With GGA-PBEsol, we obtain for Sc$_2$Nb$_2$SnC$_3$ (#194) a formation energy from the elements of -0.76 eV/atom. With r2SCAN meta-GGA, we obtain for LaTaO$_4$ (#13) a D$_{calc}$ of 7.69 g/cc, an energy above the lowest-energy combination of other phases of 6 meV/atom and a crystal binding energy relative to isolated atoms of 7.39 eV/atom. With r2SCAN meta-GGA, we obtain for SmAcBe2O5 (C2) (remark: 4f levels left out) a computed E$_{gap}$ of 4.39 eV. Calculations on CuAu$_2$TaTe$_4$ (#144) with AMSET without the carriers' screening of phonons (r2SCAN's bands fitted to HSE06's, with spin-orbit coupling) yield a μ$_n$ at 600 K from AMSET of 5 cm²/(V s), an AMSET power factor at 600 K and optimal electron doping of 5.6 μW/(cm K²), an n-type Seebeck coefficient S (10¹⁹ cm⁻³, 600 K, AMSET) of -506 μV K⁻¹, a peak n-type ZT at 600 K with an assumed lattice thermal conductivity of 0.30, an electron drift mobility along the second-best axis at T = 600 K from AMSET of 4 cm²/(V s) and a Fröhlich scattering rate for electrons in the pristine material at 600 K of 64.9 per ps.